Computed values

cubic Mg4N12P6Te [I-43m, no. 217] | fully quasi-harmonic phonons in HSE06 (with r²SCAN's k-mesh correction) | mean linear thermal expansion at 300 K in the full quasi-harmonic approximation by HSE06 2.4 10⁻⁶/K
tetragonal NbO4Y [I41/amd, no. 141] | fully quasi-harmonic phonons in HSE06 (with r²SCAN's k-mesh correction) | mean linear thermal expansion at 300 K in the full quasi-harmonic approximation by HSE06 4.7 10⁻⁶/K
orthorhombic Be2S3Zn [Imm2, no. 44] | fully quasi-harmonic phonons in HSE06 (with r²SCAN's k-mesh correction) | mean linear thermal expansion at 300 K in the full quasi-harmonic approximation by HSE06 7.0 10⁻⁶/K
CaF2-type CoSi2 | fully quasi-harmonic phonons in HSE06 (with r²SCAN's k-mesh correction) | mean linear thermal expansion at 300 K in the full quasi-harmonic approximation by HSE06 8.3 10⁻⁶/K [measured: linear thermal expansion coefficient = 10.14 10⁻⁶/K]